Simulation summary

aqueous-phase [TaF6]−, geometry: octahedral, multiplicity: 1; B3LYP-D4/C-PCM with no outer waters; maximum harmonic vibrational wavenumber: 662 1/cm
[Fe(C6H6O7)(H2O)4]⁺ dissolved in water, octahedral, sextet, ligand bound by 1 alcohol O and 1 carboxyl O, protonated at carboxyl O ×2; ligand, in any protonation state: citrate; B3LYP-D4/C-PCM with no outer waters; maximum harmonic vibrational wavenumber: 3816 1/cm
[SnCl(H2O)5]3+ (solvent: water), geometry: octahedral, multiplicity: 1; B3LYP-D4/C-PCM with no outer waters; maximum harmonic vibrational wavenumber: 3727 1/cm
aqueous species MoO3(C3H2O4)(H2O)²⁻, distorted octahedral, singlet, ligand bound by 2 carboxyl O; ligand, in any protonation state: malonate; B3LYP-D4/C-PCM with no outer waters; maximum harmonic vibrational wavenumber: 3822 1/cm
aqueous-phase [LaF3(OH)(H2O)3]−, distorted capped trigonal prismatic, singlet; B3LYP-D4/C-PCM with no outer waters; maximum harmonic vibrational wavenumber: 3832 1/cm
aqueous-phase [ReO3F(OH)]−, distorted trigonal bipyramidal, singlet; B3LYP-D4/C-PCM with no outer waters; maximum harmonic vibrational wavenumber: 3743 1/cm
[Al(C6H5O3)(H2O)4]²⁺ in aqueous solution, octahedral, singlet, ligand bound by 1 carbonyl O and 1 phenolic O; ligand, in any protonation state: maltolate; B3LYP-D4/C-PCM with no outer waters; maximum harmonic vibrational wavenumber: 3806 1/cm
[Al(H2P2O7)(H2O)5]⁺ dissolved in water, octahedral, singlet, ligand bound by 1 phosphoryl O, protonated at phosphoryl O ×2; ligand, in any protonation state: pyrophosphate; B3LYP-D4/C-PCM with no outer waters; maximum harmonic vibrational wavenumber: 3807 1/cm